Calculated properties

| compound | symmetry | case | theory | result | measured |
|---|---|---|---|---|---|
| MnRhNiGe (manganese rhodium nickel germanide) | No. 216 | - | DFT (PBEsol) | unit-cell edge length a 5.890 Å; ρ 9.399 g/cm^3; average nearest-neighbor distance 2.551 Å | - |
| HfTiSe4 (hafnium titanium selenide) | No. 65 | +4.5% axial strain in the [100] direction | DFT (r2SCAN) | unit-cell edge length a 9.231 Å; unit-cell edge length b 8.958 Å; c-axis lattice parameter 3.647 Å; ρ 5.972 g/cm^3; average nearest-neighbor distance 2.561 Å; d_min(Hf–first shell) 2.582 Å | - |
| 8H-ZnS | No. 186 | biaxial ε_∥ = -2%, (0001) plane | DFT (PBEsol) | unit-cell edge length a 3.712 Å; c-axis lattice parameter 25.10 Å; ρ 4.322 g/cm^3; average nearest-neighbor distance 2.297 Å; d_min(S–first shell) 2.296 Å; maximum distance from S to its first-shell neighbors 2.314 Å | unstrained ZnS (8H, P63mc): a = 3.82, c = 24.96 Å; unstrained ZnS (phase not stated): density = 4.05 g/cm³ |
| Nb2S5 (niobium sulfide) | No. 65 | - | DFT (PBE) | unit-cell edge length a 4.926 Å; unit-cell edge length b 14.81 Å; c-axis lattice parameter 4.768 Å; ρ 3.305 g/cm^3; average nearest-neighbor distance 2.397 Å; min. NN distance for Nb 2.360 Å | - |
| Nb8AsP7 | No. 5 | biaxial ε_∥ = +0.75%, (001) plane | DFT (PBE) | unit-cell edge length a 4.790 Å; unit-cell edge length b 11.54 Å; c-axis lattice parameter 9.476 Å; ρ 6.561 g/cm^3; average nearest-neighbor distance 2.540 Å; d_min(Nb–first shell) 2.523 Å | - |
| ScGaN2 (scandium gallium nitride) | No. 123 | - | DFT (PBE) | unit-cell edge length a 3.115 Å; c-axis lattice parameter 4.443 Å; ρ 5.496 g/cm^3; average nearest-neighbor distance 2.203 Å; d_min(N–first shell) 2.203 Å; maximum distance from N to its first-shell neighbors 2.221 Å | - |
| Zr2Ti4NbN7 (zirconium titanium niobium nitride) | No. 166 | - | DFT (PBE) | unit-cell edge length a 3.096 Å; c-axis lattice parameter 53.10 Å; ρ 6.384 g/cm^3; average nearest-neighbor distance 2.178 Å; d_min(Zr–first shell) 2.247 Å; maximum distance from Zr to its first-shell neighbors 2.257 Å | - |
| Ni2NF | P-4m2 | - | DFT (PBEsol) | unit-cell edge length a 2.682 Å; c-axis lattice parameter 5.565 Å; ρ 6.237 g/cm^3; average nearest-neighbor distance 1.869 Å | - |
| Ru-Cu-Al compound RuCuAl4 | No. 129 | biaxial ε_∥ = -1%, (001) plane | DFT (PBE) | unit-cell edge length a 4.094 Å; c-axis lattice parameter 11.77 Å; ρ 4.589 g/cm^3; average nearest-neighbor distance 2.514 Å; d_min(Cu–first shell) 2.497 Å; maximum distance from Cu to its first-shell neighbors 2.540 Å | - |
| MgFeF4 (magnesium iron fluoride) | No. 65 | - | DFT (PBEsol) | unit-cell edge length a 6.693 Å; unit-cell edge length b 6.841 Å; c-axis lattice parameter 3.026 Å; ρ 3.743 g/cm^3; average nearest-neighbor distance 1.998 Å; d_min(Fe–first shell) 2.044 Å | - |
| As2S3 | - | sheet | DFT (PBEsol) | unit-cell edge length a 4.153 Å; unit-cell edge length b 11.38 Å; average nearest-neighbor distance 2.267 Å; height difference Δz between the highest and lowest atoms 2.673 Å | - |
| SrMnCO2 | No. 47 | +1% axial strain in the [100] direction | DFT (PBEsol) | unit-cell edge length a 3.728 Å; unit-cell edge length b 3.870 Å; c-axis lattice parameter 3.944 Å; ρ 5.445 g/cm^3; average nearest-neighbor distance 2.064 Å; d_min(O–first shell) 1.935 Å | - |
| Li-Ba-Ni-Sn compound Li2Ba3Ni2Sn8 | No. 12 | - | DFT (PBE) | unit-cell edge length a 17.86 Å; unit-cell edge length b 6.873 Å; c-axis lattice parameter 6.546 Å; β (conventional cell) 98.00 deg | - |
| Li6NbAsO8 | No. 3 | +3% axial strain in the [010] direction | DFT (PBEsol) | unit-cell edge length a 4.957 Å; unit-cell edge length b 6.115 Å; c-axis lattice parameter 5.027 Å; ρ 3.870 g/cm^3; average nearest-neighbor distance 1.933 Å; d_min(Li–first shell) 1.977 Å | - |
| Li2TiWO6 (lithium titanium tungsten oxide) | No. 146 | at a pressure of 6 GPa | DFT (PBEsol) | unit-cell edge length a 5.003 Å; c-axis lattice parameter 13.64 Å; ρ 5.755 g/cm^3; average nearest-neighbor distance 1.876 Å; d_min(Li–first shell) 2.023 Å; maximum distance from Li to its first-shell neighbors 2.164 Å | - |
| ZnSiN2 | No. 160 | - | DFT (PBE) | unit-cell edge length a 3.089 Å; c-axis lattice parameter 15.67 Å; ρ 4.673 g/cm^3; average nearest-neighbor distance 1.793 Å; d_min(N–first shell) 1.663 Å; maximum distance from N to its first-shell neighbors 2.126 Å | - |